DFT results

At the r2SCAN meta-GGA level, Ni₃Li₅O₈ (space group P2/c, No. 13) shows a V/N of 8.0 Å3/atom. According to HSE06 hybrid DFT, AgRaSeF (space group Cmme, No. 67) has a calculated energy band gap of 2.90 eV. According to HSE06 hybrid DFT, SrBe2N2 (space group P4/mbm) has a calculated energy band gap of 1.92 eV. According to GGA-PBE, Zn₄CsP₃ (space group P4/mmm, No. 123) has a magnetic moment per atom of 0.00 Bohr magnetons per atom. At the r2SCAN+U level, CrGe₂O₆ (space group P4₂/mnm, No. 136) shows a calculated minimum vertical gap between the valence and conduction bands of 0.82 eV. At the r2SCAN+rVV10 level, SnHf₂Se₅ (space group Pmmn, No. 59) shows a density of 6.05 g/cc, an E_compound − E_competing phases of 84 meV/atom and a cohesive energy of 4.99 eV atom⁻¹. At the r2SCAN+rVV10 level, CsTaSe6 (space group C2) shows a calculated minimum vertical gap between the valence and conduction bands of 0.41 eV. At the r2SCAN meta-GGA level, Ca₂BaF₆ (space group C2/c, No. 15) shows a magnetic moment per atom of 0.00 Bohr magnetons per atom. According to r2SCAN+rVV10, LiRbTe (space group P4/nmm, No. 129) has a magnetic moment per atom of 0.00 Bohr magnetons per atom. At the GGA-PBE level, CuMn (space group P6₃/mmc, No. 194) shows a density of 7.92 g/cc, a cohesive energy of 3.55 eV atom⁻¹ and an electronic density of states at the Fermi level N(EF) of 0.69 per eV per atom. According to r2SCAN meta-GGA, Pb₂BrCl₃ (space group Pmn2₁, No. 31) has an ε∞ (r2SCAN) of 5.06. At the r2SCAN meta-GGA level, Al₂Ba (space group I4₁/amd, No. 141) shows a largest site-resolved magnetic moment of 0.13 μB, a magnetization of 0.11 T, a spin polarization ratio at the Fermi energy (absolute value) of 13 % and an energy of the lowest non-ferromagnetic order relative to the ferromagnetic state of 9 meV per magnetic atom. At the GGA-PBE level, SrSiH₈ (space group P3̄1c, No. 163) shows a V/N of 9.8 Å3/atom. At the HSE06 hybrid DFT level, InK₂BrF₄ (space group P4/mmm, No. 123) shows a calculated energy band gap of 2.86 eV. According to r2SCAN meta-GGA, Sn₂Ca₂P₃ (space group R3̄m, No. 166) has an E_f of -0.74 eV atom⁻¹. At the r2SCAN meta-GGA level, Be₄NbTi (space group F4̄3m, No. 216) shows a V/N of 11.3 Å3/atom. According to r2SCAN+rVV10, RhTeI (space group P3m1, No. 156) has an E_f of -0.40 eV atom⁻¹. According to r2SCAN meta-GGA, KTcO₅P (space group C2/m, No. 12) (NM calculation) has a density of 4.19 g/cc and a cohesive energy of 5.20 eV atom⁻¹. At the r2SCAN meta-GGA level, Ca2YH7 (space group P3m1) shows a density of 2.60 g/cc, an E_compound − E_competing phases of 26 meV/atom and a cohesive energy of 3.13 eV atom⁻¹. At the r2SCAN meta-GGA level, RuFeKF₇ (space group Imma, No. 74) shows a magnetic moment per atom of 0.00 Bohr magnetons per atom. According to r2SCAN meta-GGA, Mg4Zr5Zn (space group P4/mmm) has a magnetic moment per atom of 0.05 Bohr magnetons per atom. At the r2SCAN meta-GGA level, BaZn2P2 (space group I4/mmm) shows a density of 5.15 g/cc, an E_compound − E_competing phases of 25 meV/atom and a cohesive energy of 3.17 eV atom⁻¹. At the r2SCAN meta-GGA level, RbLiP2O6 (space group C2) shows a density of 2.86 g/cc, an E_compound − E_competing phases of 30 meV/atom and a cohesive energy of 5.02 eV atom⁻¹. According to r2SCAN meta-GGA, PdUO4 (space group P21/c) (no spin) has an E_f of -2.31 eV atom⁻¹.